First-principles data

When R-3m LiCoO₂(10-14)/Fd-3m Ge(110), coincidence cell 2 is calculated with r2SCAN+rVV10 with HSE06 band edges, the valence-band offset (film minus the substrate) is -2.11 eV and the conduction-band offset (film minus the substrate) is 1.48 eV.
We ran r2SCAN+rVV10 with HSE06 band edges on I4mm Pb₂ZrTiO₆(110) [perovskite (100)]/P2₁3 ZrOS(100) and found that its valence-band offset (film minus the substrate) is -0.965 eV.
We ran r2SCAN+rVV10 with HSE06 band edges on Pnna GeAsSe(001)/I222 Ag₂BaSnS₄(001) and found that its valence-band offset (film minus the substrate) is -1.05 eV and its conduction-band offset (film minus the substrate) is -0.0934 eV.
We ran r2SCAN+rVV10 with HSE06 band edges on I4/mmm Ca₄P₂O(001)/Fm-3m NaCl(100) and found that its valence-band offset (film minus the substrate) is 4.33 eV and its conduction-band offset (film minus the substrate) is -0.318 eV.